Computed values

| compound | system | method | remark | result |
|---|---|---|---|---|
| H3O⁺-mediated Zr–O bond hydrolysis in Zr(OH)3–OZr(OH)3 (ZrO2 cluster model) in aqueous solution | 1 M etchant, +4 explicit H2O, hydrolytic cleavage | LC-ωPBE-D3(BJ)/SMD//B3LYP-D4 | this method missed its lab check; includes the metal's uptake of water; the metal may hold too few waters; forms with a further bridge, which can be much lower, were left out | relative Gibbs energy of the pre-reactive complex (25 °C, separated reactants as zero) -124.5 kJ/mol; Gibbs free energy of activation for Zr–O bond cleavage at 25 °C relative to the separated reactants -71.2 kJ/mol; relative free energy of the product complex (PC) at 25 °C, with the sum of the isolated reactants set to zero -106.4 kJ/mol |
| aqueous Ta–N bond cleavage by HF and H3O⁺ in the TaO(OH)2-NHTaO(OH)2 cluster model of an oxidized tantalum nitride surface | 1 M pre-complexed etchant, +3 explicit H2O, new metal-ligand bond forms first | r2SCAN-D4/SMD//B3LYP-D4 | this method missed its lab check; includes the metal's uptake of water; the metal may hold too few waters; forms with a further bridge, which can be much lower, were left out | relative Gibbs energy of the pre-reactive complex (25 °C, separated reactants as zero) -127.3 kJ/mol; relative free energy of the product complex (PC) at 25 °C, with the sum of the isolated reactants set to zero -243.8 kJ/mol |
| Si–O bond cleavage in SiF3-OSi(OH)3 (a cluster model of SiO2) by F⁻ in aqueous solution | no additional explicit waters, 1 M etchant, associative pathway | LC-ωPBE-D3(BJ)/SMD//B3LYP-D4 | this method missed its lab check; with so few waters the separated reactants lie too high, so the etchant seems too reactive | relative Gibbs energy of the pre-reactive complex (25 °C, separated reactants as zero) -46.1 kJ/mol; G_rel of the 1st TS (forming Si–F bond, 25 °C, zero at separated reactants) -41.2 kJ/mol; Gibbs free energy change for forming the intermediate adduct from the separated reactants at 25 °C -107.5 kJ/mol; relative free energy of the product complex (PC) at 25 °C, with the sum of the isolated reactants set to zero 41.1 kJ/mol |
| reaction SiH(SiH3)2-SiH3 + HF2⁻ (Si-Si cleavage, aqueous, Si cluster model) | explicit solvation by 2 further H2O, 1 mol dm⁻³ etchant, by an associative mechanism | ωB97M-V/C-PCM//B3LYP-D4 | this method missed its lab check | relative Gibbs energy of the pre-reactive complex (25 °C, separated reactants as zero) 35.3 kJ/mol; G_rel of the 1st TS (forming Si–F bond, 25 °C, zero at separated reactants) 73.2 kJ/mol; Gibbs free energy of the first intermediate (adduct) relative to the separated reactants at 25 °C 65.1 kJ/mol; Gibbs free energy of TS2 (Si–Si bond cleavage) relative to the separated reactants at 25 °C 105.4 kJ/mol; relative free energy of the bond-cleaved second intermediate bearing a new group on its center (25 °C, sum of isolated reactants set to zero) 103.7 kJ/mol; relative Gibbs energy of the third transition state (hydrogen transfer, 25 °C, separated reactants = 0) 108.6 kJ/mol |
| wet-etch reaction in which liquid water breaks the Si-Si bond of silicon modeled as a Si(SiH3)F2-SiH3 cluster | 4 additional explicit water molecules, pure water, associative mechanism | PBE0-D3(BJ)/SMD//B3LYP-D4 | this method missed its lab check | relative Gibbs energy of the pre-reactive complex (25 °C, separated reactants as zero) 27.5 kJ/mol; Gibbs energy of activation for TS1 measured from the separated reactants (Si-O formation and H transfer, 25 °C) 39.0 kJ/mol; Gibbs free energy change for forming the intermediate adduct from the separated reactants at 25 °C 26.2 kJ/mol; free energy of the second transition state (Si–Si bond breaking with hydrogen transfer) with respect to the isolated reactants at 25 °C 73.5 kJ/mol; relative free energy of the product complex (PC) at 25 °C, with the sum of the isolated reactants set to zero -85.6 kJ/mol |
| Si-Si scission by F⁻(aq) (Si model cluster: SiH2(SiH3)-SiH3) | explicit solvation by 2 further H2O, 1 mol dm⁻³ etchant, by an associative mechanism | ωB97M-V/SMD//B3LYP-D4 | this method missed its lab check | relative Gibbs energy of the pre-reactive complex (25 °C, separated reactants as zero) 27.0 kJ/mol; G_rel of the 1st TS (forming Si–F bond, 25 °C, zero at separated reactants) 47.7 kJ/mol; Gibbs free energy of the first intermediate (adduct) relative to the separated reactants at 25 °C 39.2 kJ/mol; relative free energy of the bond-cleaved second intermediate bearing a new group on its center (25 °C, sum of isolated reactants set to zero) 75.0 kJ/mol; Gibbs free energy of TS3 (Si–O bond formation with H transfer) relative to the separated reactants at 25 °C 79.2 kJ/mol; relative free energy of the product complex (PC) at 25 °C, with the sum of the isolated reactants set to zero -44.2 kJ/mol |
| aqueous cleavage of the Si-O bond of Si(C(CH3)3)(CH3)2-OSiH3 (a cluster model of a silylated oxide or low-k film) by F⁻ | explicit solvation by 3 further H2O, 1 mol dm⁻³ etchant, by an associative mechanism | PBE0-D3(BJ)/SMD//B3LYP-D4 | this method missed its lab check | relative Gibbs energy of the pre-reactive complex (25 °C, separated reactants as zero) 34.7 kJ/mol; G_rel of the 1st TS (forming Si–F bond, 25 °C, zero at separated reactants) 109.0 kJ/mol; Gibbs free energy change for forming the intermediate adduct from the separated reactants at 25 °C 107.6 kJ/mol; Gibbs free energy of TS2 (Si–O bond cleavage) relative to the separated reactants at 25 °C 116.1 kJ/mol; relative free energy of the product complex (PC) at 25 °C, with the sum of the isolated reactants set to zero 54.2 kJ/mol |
| NH3-assisted hydrolysis of the Si–O bond in the SiO2 cluster model Si(OSiH3)(OH)F-OSiH3 in aqueous solution | explicit solvation by 3 further H2O, 1 mol dm⁻³ etchant, by an associative mechanism | PBE0-D3(BJ)/SMD//B3LYP-D4 | this method missed its lab check | relative Gibbs energy of the pre-reactive complex (25 °C, separated reactants as zero) -3.4 kJ/mol; Gibbs energy of activation for TS1 measured from the separated reactants (Si-O formation and H transfer, 25 °C) 46.3 kJ/mol; Gibbs free energy change for forming the intermediate adduct from the separated reactants at 25 °C 7.2 kJ/mol; Gibbs free energy of TS2 (Si–O bond cleavage) relative to the separated reactants at 25 °C 46.8 kJ/mol; relative free energy of the product complex (PC) at 25 °C, with the sum of the isolated reactants set to zero 4.5 kJ/mol |
| aqueous reaction Si(NH2)(OH)2-N(SiH3)2 + HF + H3PO4 (Si–N cleavage, silicon nitride cluster model) | 3 extra explicit H2O, [preassociated etchant] = 1 M, associative mechanism | PBE0-D3(BJ)/SMD//B3LYP-D4 | this method missed its lab check | relative Gibbs energy of the pre-reactive complex (25 °C, separated reactants as zero) -23.8 kJ/mol; Gibbs energy of activation for TS1 measured from the separated reactants (Si-F formation and H transfer, 25 °C) -0.7 kJ/mol; Gibbs free energy of the first intermediate (adduct) relative to the separated reactants at 25 °C -30.2 kJ/mol; Gibbs energy ΔG of transition state 2 (transfer of hydrogen) relative to the infinitely separated reactants at 25 °C -20.2 kJ/mol; ΔG(IM2) relative to isolated reactants (adduct, T = 25 °C) -22.7 kJ/mol; Gibbs free energy change from the isolated reactants to transition state 3 (silicon–nitrogen bond scission) at 25 °C -5.7 kJ/mol |
| the aqueous cleavage of the Sc-O bond of Sc(OH)F(H2O)-OSc(OH)2(H2O) (a cluster model of Sc2O3) by HF | 3 further explicit waters, etchant at 1 mol/L, a path on which the metal first binds the new group | r2SCAN-D4/SMD//B3LYP-D4 | this method missed its lab check; includes the metal's uptake of water; the metal may hold too few waters; forms with a further bridge, which can be much lower, were left out | relative Gibbs energy of the pre-reactive complex (25 °C, separated reactants as zero) -93.7 kJ/mol; G_rel of the 1st TS (forming Sc–F bond, 25 °C, zero at separated reactants) -74.2 kJ/mol; Gibbs energy with respect to the infinitely separated reactants of the intermediate with the bond intact and a new group other than water coordinated to the metal at 25 °C -130.1 kJ/mol; Gibbs free energy of TS2 (Sc–O bond cleavage) relative to the separated reactants at 25 °C -88.6 kJ/mol; relative free energy of the product complex (PC) at 25 °C, with the sum of the isolated reactants set to zero -101.9 kJ/mol |
| breaking of the Si-O bond in a cluster model of SiO2, SiF3-OSi(OH)3, on reaction with HF2⁻ in the aqueous phase | explicit solvation by 4 further H2O, 1 mol dm⁻³ etchant, by an associative mechanism | ωB97M-V/C-PCM//B3LYP-D4 | this method missed its lab check | relative Gibbs energy of the pre-reactive complex (25 °C, separated reactants as zero) 0.2 kJ/mol; Gibbs free energy of the first intermediate (adduct) relative to the separated reactants at 25 °C -33.0 kJ/mol; free energy of the Si–F bond-forming/H-transfer transition state TS2 at 25 °C relative to the reactants at infinite separation -7.9 kJ/mol; ΔG(IM2) relative to isolated reactants (adduct, T = 25 °C) -24.6 kJ/mol; Gibbs free energy change for forming the third intermediate (adduct) from the isolated reactants at 25 °C -49.6 kJ/mol; Gibbs free energy of the fourth transition state (Si-O bond cleavage) relative to the separated reactants at 25 °C -31.1 kJ/mol |
| aqueous Al-Sb scission with HF as the etching species (AlCl2(H2O)-SbH2 cluster for AlSb) | plus 3 explicit H2O, etchant conc. 1 M, route beginning with attachment of the incoming group to the metal | ωB97M-V/SMD//B3LYP-D4 | this method missed its lab check; includes the metal's uptake of water; the metal may hold too few waters | relative Gibbs energy of the pre-reactive complex (25 °C, separated reactants as zero) 2.2 kJ/mol; Gibbs energy of activation for TS1 measured from the separated reactants (Al-F formation and H transfer, 25 °C) 22.5 kJ/mol; Gibbs energy with respect to the infinitely separated reactants of the intermediate with the bond intact and a new group other than water coordinated to the metal at 25 °C -26.6 kJ/mol; relative Gibbs energy of TS2 at 25 °C (Al-Sb cleavage and 2 H transfers, separated reactants set to zero) 13.0 kJ/mol; relative free energy of the product complex (PC) at 25 °C, with the sum of the isolated reactants set to zero -119.1 kJ/mol |
| aqueous Hf-O scission with HF as the etching species (Hf(OH)3-OHf(OH)3 cluster for HfO2) | plus 2 explicit H2O, etchant conc. 1 M, route beginning with attachment of the incoming group to the metal | r2SCAN-D4/SMD//B3LYP-D4 | this method missed its lab check; includes the metal's uptake of water; the metal may hold too few waters; forms with a further bridge, which can be much lower, were left out | relative Gibbs energy of the pre-reactive complex (25 °C, separated reactants as zero) -59.9 kJ/mol; Gibbs energy of activation for TS1 measured from the separated reactants (Hf-F formation and H transfer, 25 °C) -39.3 kJ/mol; Gibbs energy with respect to the infinitely separated reactants of the intermediate with the bond intact and a new group other than water coordinated to the metal at 25 °C -119.6 kJ/mol; Gibbs free energy of TS2 (Hf–O bond cleavage) relative to the separated reactants at 25 °C -72.6 kJ/mol; relative free energy of the product complex (PC) at 25 °C, with the sum of the isolated reactants set to zero -75.3 kJ/mol |
| aqueous cleavage of the Si-O bond of Si-OH at a corner of the cage Si4O6, whose other corners bear H (a cluster model of SiO2) by water | 3 additional explicit water molecules, pure water, associative mechanism | r2SCAN-D4/SMD//B3LYP-D4 | this method missed its lab check | relative Gibbs energy of the pre-reactive complex (25 °C, separated reactants as zero) 7.2 kJ/mol; G_rel of the 1st TS (forming Si–O bond, 25 °C, zero at separated reactants) 36.0 kJ/mol; Gibbs free energy of the first intermediate (adduct) relative to the separated reactants at 25 °C 21.0 kJ/mol; ΔG(IM2) relative to isolated reactants (adduct, T = 25 °C) 36.3 kJ/mol; Gibbs free energy change for forming the third intermediate (adduct) from the isolated reactants at 25 °C 21.9 kJ/mol; Gibbs free energy of the fourth transition state (Si-O bond cleavage) relative to the separated reactants at 25 °C 32.3 kJ/mol |
| HF2⁻ cleavage of Si-C in SiF3-C2H5(aq), a cluster model of a low-κ film as made or after plasma | explicit solvation by 3 further H2O, 1 mol dm⁻³ etchant, by an associative mechanism | ωB97M-V/SMD//B3LYP-D4 | this method missed its lab check | relative Gibbs energy of the pre-reactive complex (25 °C, separated reactants as zero) 25.6 kJ/mol; G_rel of the 1st TS (forming Si–F bond, 25 °C, zero at separated reactants) 31.3 kJ/mol; Gibbs free energy of the first intermediate (adduct) relative to the separated reactants at 25 °C 5.5 kJ/mol; free energy of the Si–F bond-forming/H-transfer transition state TS2 at 25 °C relative to the reactants at infinite separation 35.9 kJ/mol; ΔG(IM2) relative to isolated reactants (adduct, T = 25 °C) 34.7 kJ/mol; Gibbs energy of the third transition state relative to the separated reactants (Si-C breaking and H transfer, 25 °C) 110.0 kJ/mol |
| breaking of the Ti-O bond in a cluster model of TiO2, Ti(OH)3-OTi(OH)3, on reaction with HF2⁻ in the aqueous phase | 1 further explicit water, etchant at 1 M, pathway in which the metal is attacked first by the new group | LC-ωPBE-D3(BJ)/SMD//B3LYP-D4 | this method missed its lab check; includes the metal's uptake of water; the metal may hold too few waters; with so few waters the separated reactants lie too high, so the etchant seems too reactive; forms with a further bridge, which can be much lower, were left out | relative Gibbs energy of the pre-reactive complex (25 °C, separated reactants as zero) 5.1 kJ/mol; G_rel of the 1st TS (forming Ti–F bond, 25 °C, zero at separated reactants) 22.5 kJ/mol; relative free energy ΔG of IM1 at 25 °C (bond still intact, new ligand other than water at the metal centre, separated reactants taken as zero) -17.7 kJ/mol; ΔG of TS2 vs. separated reactants (Ti–F formation, 25 °C) -9.8 kJ/mol; ΔG of the second intermediate vs. separated reactants (bond intact, new ligand other than H2O on the metal, 25 °C) -50.0 kJ/mol; Gibbs free energy change from the isolated reactants to transition state 3 (titanium–oxygen bond scission) at 25 °C -6.6 kJ/mol |
| aqueous Al-N scission with the HF/H3O⁺ pair as the etchant (Al(NH2)2(NH3)-NHAl(NH2)2(NH3) cluster for AlN) | 1 M pre-complexed etchant, +3 explicit H2O, new metal-ligand bond forms first | r2SCAN-D4/SMD//B3LYP-D4 | this method missed its lab check; includes the metal's uptake of water; the metal may hold too few waters; forms with a further bridge, which can be much lower, were left out | relative Gibbs energy of the pre-reactive complex (25 °C, separated reactants as zero) -428.3 kJ/mol; G_rel of the 1st TS (forming Al–F bond, 25 °C, zero at separated reactants) -385.1 kJ/mol; Gibbs energy with respect to the infinitely separated reactants of the intermediate with the bond intact and a new group other than water coordinated to the metal at 25 °C -456.6 kJ/mol; Gibbs free energy of TS2 (Al–N bond cleavage) relative to the separated reactants at 25 °C -386.3 kJ/mol; relative free energy of the product complex (PC) at 25 °C, with the sum of the isolated reactants set to zero -486.5 kJ/mol |
| W–O bond cleavage in WO2(OH)-OWO2OH (a cluster model of WO3) by F⁻ in aqueous solution | no additional explicit H2O molecules, 1 mol/L etchant, path in which the incoming group first binds to the metal | PBE0-D3(BJ)/SMD//B3LYP-D4 | this method missed its lab check; includes the metal's uptake of water; the metal may hold too few waters; with so few waters the separated reactants lie too high, so the etchant seems too reactive; forms with a further bridge, which can be much lower, were left out | relative Gibbs energy of the pre-reactive complex (25 °C, separated reactants as zero) -95.9 kJ/mol; Gibbs energy of activation for TS1 measured from the separated reactants (W-F formation and H transfer, 25 °C) -83.6 kJ/mol; Gibbs energy with respect to the infinitely separated reactants of the intermediate with the bond intact and a new group other than water coordinated to the metal at 25 °C -114.7 kJ/mol; Gibbs free energy of TS2 (W–O bond cleavage with H transfer) relative to the separated reactants at 25 °C -88.6 kJ/mol; relative free energy of the product complex (PC) at 25 °C, with the sum of the isolated reactants set to zero -95.9 kJ/mol |
| Si(OSiH3)(SiH3)2-H cluster (model of silicon's native oxide) with its Si-H bond oxidized by H2O2 and HCl in aqueous solution | 3 additional explicit water molecules, 1 M preassociated etchant, stepwise oxidation | ωB97M-V/C-PCM//B3LYP-D4 | this method missed its lab check | relative Gibbs energy of the pre-reactive complex (25 °C, separated reactants as zero) 34.2 kJ/mol; Gibbs free energy change for forming the intermediate adduct from the separated reactants at 25 °C 118.3 kJ/mol; ΔG‡ of TS2 for H transfer with O–H formation, Si–H cleavage and O–O cleavage at 25 °C, measured from the separated reactants 121.4 kJ/mol; relative free energy of the product complex (PC) at 25 °C, with the sum of the isolated reactants set to zero -424.0 kJ/mol |
| the aqueous cleavage of the In-O bond of In(OH)2(H2O)-OGa(OH)2(H2O) (a cluster model of an oxide of In, Ga, Zn or Sn, such as IGZO or ITO) by oxalic acid | 3 further explicit waters, etchant at 1 mol/L, a path on which the metal first binds the new group | PBE0-D3(BJ)/SMD//B3LYP-D4 | this method missed its lab check; includes the metal's uptake of water; the metal may hold too few waters; forms with a further bridge, which can be much lower, were left out | relative Gibbs energy of the pre-reactive complex (25 °C, separated reactants as zero) -67.5 kJ/mol; Gibbs energy of activation for TS1 measured from the separated reactants (In-O formation and H transfer, 25 °C) -25.3 kJ/mol; relative free energy ΔG of IM1 at 25 °C (bond still intact, new ligand other than water at the metal centre, separated reactants taken as zero) -94.0 kJ/mol; Gibbs free energy change from the isolated reactants to transition state 3 (indium–oxygen bond scission) at 25 °C -55.2 kJ/mol |
| aqueous cleavage of the Si-O bond of Si(OH)3-OH by water (helped by H2PO4⁻) | explicit solvation by 3 further H2O, 1 mol dm⁻³ etchant, by an associative mechanism | r2SCAN-D4/SMD//B3LYP-D4 | this method missed its lab check | relative Gibbs energy of the pre-reactive complex (25 °C, separated reactants as zero) -6.8 kJ/mol; Gibbs free energy of the first intermediate (adduct) relative to the separated reactants at 25 °C 48.3 kJ/mol; Gibbs energy ΔG of transition state 2 (transfer of hydrogen) relative to the infinitely separated reactants at 25 °C 49.9 kJ/mol; ΔG(IM2) relative to isolated reactants (adduct, T = 25 °C) 43.5 kJ/mol; Gibbs free energy change from the isolated reactants to transition state 3 (silicon–oxygen bond scission) at 25 °C 53.2 kJ/mol; relative free energy of the product complex (PC) at 25 °C, with the sum of the isolated reactants set to zero 4.2 kJ/mol |
| HOAc-aided hydrolytic cleavage of Si-O in SiF3-OSi(OH)3 in water, SiF3-OSi(OH)3 being a cluster model of SiO2 | explicit solvation by 3 further H2O, 1 mol dm⁻³ etchant, by an associative mechanism | LC-ωPBE-D3(BJ)/SMD//B3LYP-D4 | this method missed its lab check | relative Gibbs energy of the pre-reactive complex (25 °C, separated reactants as zero) 9.8 kJ/mol; G_rel of the 1st TS (forming Si–O bond, 25 °C, zero at separated reactants) 15.8 kJ/mol; Gibbs free energy of the first intermediate (adduct) relative to the separated reactants at 25 °C 1.7 kJ/mol; ΔG of TS2 vs. separated reactants (Si–O formation, 25 °C) 28.5 kJ/mol; ΔG(IM2) relative to isolated reactants (adduct, T = 25 °C) 3.8 kJ/mol; Gibbs free energy change for forming the third intermediate (adduct) from the isolated reactants at 25 °C 19.9 kJ/mol |
| the aqueous cleavage of the Si-H bond of SiH(SiH3)(OH)-H (a cluster model of silicon) by HF2⁻ | 3 further explicit waters, etchant at 1 mol/L, associative path | DLPNO-CCSD(T)/CBS//B3LYP-D4 plus ωB97M-V/SMD solvation | this method missed its lab check | relative Gibbs energy of the pre-reactive complex (25 °C, separated reactants as zero) 21.8 kJ/mol; G_rel of the 1st TS (forming Si–F bond, 25 °C, zero at separated reactants) 61.3 kJ/mol; Gibbs free energy change for forming the intermediate adduct from the separated reactants at 25 °C 33.4 kJ/mol; G_rel of the second TS (Si–H bond rupture with H transfer, 25 °C, zero at the isolated reactants) 58.8 kJ/mol; relative free energy of the product complex (PC) at 25 °C, with the sum of the isolated reactants set to zero -81.5 kJ/mol |
| Ge–O bond-breaking reaction in aqueous HF2⁻ etching of SiGe oxide, modeled by the Ge(OH)3-OSiH3 cluster | explicit solvation by 4 further H2O, 1 mol dm⁻³ etchant, by an associative mechanism | r2SCAN-D4/SMD//B3LYP-D4 | this method missed its lab check | relative Gibbs energy of the pre-reactive complex (25 °C, separated reactants as zero) -2.7 kJ/mol; G_rel of the 1st TS (forming Ge–F bond, 25 °C, zero at separated reactants) 22.8 kJ/mol; Gibbs free energy change for forming the intermediate adduct from the separated reactants at 25 °C -3.5 kJ/mol; Gibbs free energy of TS2 (Ge–O bond cleavage with H transfer) relative to the separated reactants at 25 °C 30.4 kJ/mol; relative free energy of the product complex (PC) at 25 °C, with the sum of the isolated reactants set to zero -15.0 kJ/mol |